| crystal | space group | case | method | result |
|---|---|---|---|---|
| FeSTe | Pmn2₁ | - | PBEsol | lowest zone-centre optic mode frequency (negative when imaginary) 126.8 cm-1 |
| WTeO6 | P4mm | - | PET-OMAD-S (machine-learned potential) | lowest zone-centre optic mode frequency (negative when imaginary) -144.4 cm-1 |
| TiNbMo2 | P2/m | - | SevenNet-l3i5 (machine-learned potential) | lowest zone-centre optic mode frequency (negative when imaginary) 104.7 cm-1 |
| MoSe₂ | - | atomically thin sheet | PBE | lowest zone-centre optic mode frequency (negative when imaginary) 161.8 cm-1 |
| γ-AlTi | P4/mmm | uniaxial [100] strain of +2% | PBE | lowest zone-centre optic mode frequency (negative when imaginary) 262.0 cm-1 |
| cubic NSc | - | under biaxial strain of -0.75% in the (001) plane | PBEsol | lowest zone-centre optic mode frequency (negative when imaginary) 285.1 cm-1 |
| LiNaTe₄Y₂ | Cm | - | SevenNet-l3i5 (machine-learned potential) | lowest zone-centre optic mode frequency (negative when imaginary) 37.91 cm-1 |
| wurtzite MgTe | - | - | PBEsol | lowest zone-centre optic mode frequency (negative when imaginary) 36.35 cm-1; mean electronic dielectric constant ε∞ 5.574; static refractive index n(0) averaged over directions 2.361; birefringence (ne − no) 0.028 |
| MoSSe | - | atomically thin sheet | PET-OMat-S (machine-learned potential) | lowest zone-centre optic mode frequency (negative when imaginary) 142.6 cm-1 |
| MoSeTe | P-6m2 | -2.25% biaxial strain in the (0001) plane | PBE+D3(BJ) | lowest zone-centre optic mode frequency (negative when imaginary) 32.18 cm-1 |
| SnSiC2 | P-4m2 | on the lattice of GeSiC2 | LDA | lowest zone-centre optic mode frequency (negative when imaginary) 235.7 cm-1 |
| Al₈Ni₄Y | I4/mmm | - | PET-OMat-S (machine-learned potential) | lowest zone-centre optic mode frequency (negative when imaginary) 94.76 cm-1 |
| Cu₂O | Pn3̄m | - | PBEsol | lowest zone-centre optic mode frequency (negative when imaginary) 66.76 cm-1 |
| AgF₄Y | R3̄m | - | SevenNet-0 (machine-learned potential) | lowest zone-centre optic mode frequency (negative when imaginary) 61.07 cm-1 |
| Mo₄SSe₄Te₃ | P3m1 | under biaxial strain of +2% in the (0001) plane | PBE+D3(BJ) | lowest zone-centre optic mode frequency (negative when imaginary) 18.75 cm-1 |
| MoPt | P6̄m2 | - | MEAM (force field) | lowest zone-centre optic mode frequency (negative when imaginary) 88.90 cm-1 |